First-principles data

L21 NbCo<sub>2</sub>Ga | PBEsol | D(E) averaged from about 0.4 eV below to about 0.4 eV above E<sub>F</sub> 0.520 states/eV per atom | spin polarization P close to the Fermi level 8.74 % | largest single-site spin moment (m<sub>max</sub>) 0.990 μB | MAE per atom (> 0 for easy axis) 0.000 meV atom⁻¹ | magnetocrystalline anisotropy energy density (positive for an easy axis) 0.000 MJ/m³ | orbital moment m<sub>orb</sub> of the most strongly magnetic element 0.035 μB
Ba<sub>3</sub>Ca<sub>3</sub>S<sub>5</sub> (space group #12), 2 + 2 superlattice | PBEsol | D(E) averaged from about 0.4 eV below to about 0.4 eV above E<sub>F</sub> 0.391 states/eV per atom
zinc-blende CoN | HSE03 | D(E) averaged from about 0.4 eV below to about 0.4 eV above E<sub>F</sub> 0.663 states/eV per atom
PtZn<sub>3</sub> (space group #139) | r2SCAN | D(E) averaged from about 0.4 eV below to about 0.4 eV above E<sub>F</sub> 0.223 states/eV per atom
Mg<sub>2</sub>CoRhGa<sub>3</sub> (space group #10), 2 + 2 superlattice | PBEsol | D(E) averaged from about 0.4 eV below to about 0.4 eV above E<sub>F</sub> 0.470 states/eV per atom
AuIn<sub>2</sub>Sn<sub>2</sub>Sb (space group #13), 2 + 2 superlattice | r2SCAN+D3(BJ)-ATM | D(E) averaged from about 0.4 eV below to about 0.4 eV above E<sub>F</sub> 0.404 states/eV per atom
B2 IrAl | PBEsol (remark: doubtful: the average over energy may be far from the value at the Fermi level itself, and can even change the other way) | D(E) averaged from about 0.4 eV below to about 0.4 eV above E<sub>F</sub> 0.371 states/eV per atom
BaPtGaSn<sub>2</sub> (space group #107) | PBEsol | D(E) averaged from about 0.4 eV below to about 0.4 eV above E<sub>F</sub> 0.371 states/eV per atom
Ta2NiRh (space group Pmm2), 1 + 1 superlattice | AM05 | D(E) averaged from about 0.4 eV below to about 0.4 eV above E<sub>F</sub> 0.948 states/eV per atom
NiGe2 (space group Pnnm) | HSE06 | D(E) averaged from about 0.4 eV below to about 0.4 eV above E<sub>F</sub> 0.268 states/eV per atom
CaLaTeSe (space group #99), 2 + 2 superlattice | vdW-DF-cx | D(E) averaged from about 0.4 eV below to about 0.4 eV above E<sub>F</sub> 0.379 states/eV per atom
Cu3Au-type TiZn<sub>3</sub> | PBEsol | D(E) averaged from about 0.4 eV below to about 0.4 eV above E<sub>F</sub> 0.719 states/eV per atom
IrGe (space group #194) | WC | D(E) averaged from about 0.4 eV below to about 0.4 eV above E<sub>F</sub> 0.361 states/eV per atom | maximum zone-centre vibrational frequency of the computational cell 218.6 cm⁻¹
NbPd4 (space group I4/m) | TPSS | D(E) averaged from about 0.4 eV below to about 0.4 eV above E<sub>F</sub> 0.782 states/eV per atom
ordered Hf<sub>0.5</sub>Zr<sub>0.5</sub>N (space group #194) | r2SCAN | D(E) averaged from about 0.4 eV below to about 0.4 eV above E<sub>F</sub> 0.104 states/eV per atom
Y<sub>3</sub>PSb<sub>2</sub> (space group #139) | PBEsol | D(E) averaged from about 0.4 eV below to about 0.4 eV above E<sub>F</sub> 0.164 states/eV per atom
Lu<sub>3</sub>AlO (space group #221) | r2SCAN-L | D(E) averaged from about 0.4 eV below to about 0.4 eV above E<sub>F</sub> 0.642 states/eV per atom
LaPtGe<sub>2</sub> (space group #63) | AM05 | D(E) averaged from about 0.4 eV below to about 0.4 eV above E<sub>F</sub> 0.384 states/eV per atom
quaternary Heusler MnFeCoGa, 1 + 1 superlattice | PBEsol | D(E) averaged from about 0.4 eV below to about 0.4 eV above E<sub>F</sub> 0.874 states/eV per atom | spin polarization P close to the Fermi level 70.53 % | largest single-site spin moment (m<sub>max</sub>) 2.384 μB
Ti<sub>2</sub>GaO (space group #194) | PBEsol | D(E) averaged from about 0.4 eV below to about 0.4 eV above E<sub>F</sub> 0.601 states/eV per atom
Sc<sub>6</sub>AsPS<sub>4</sub> (space group #59), 2 + 2 superlattice | r2SCAN | D(E) averaged from about 0.4 eV below to about 0.4 eV above E<sub>F</sub> 0.432 states/eV per atom
Fe<sub>2</sub>CuCo<sub>2</sub>NiCd<sub>2</sub> (space group #115) | r2SCAN | D(E) averaged from about 0.4 eV below to about 0.4 eV above E<sub>F</sub> 0.509 states/eV per atom | spin polarization P close to the Fermi level -44.91 % | largest single-site spin moment (m<sub>max</sub>) 3.032 μB
TiWMn (space group I4mm) | LDA | D(E) averaged from about 0.4 eV below to about 0.4 eV above E<sub>F</sub> 0.519 states/eV per atom
MnSeS (space group #156), 3 + 3 superlattice | mBEEF | D(E) averaged from about 0.4 eV below to about 0.4 eV above E<sub>F</sub> 0.234 states/eV per atom | spin polarization P close to the Fermi level 64.56 % | largest single-site spin moment (m<sub>max</sub>) 3.349 μB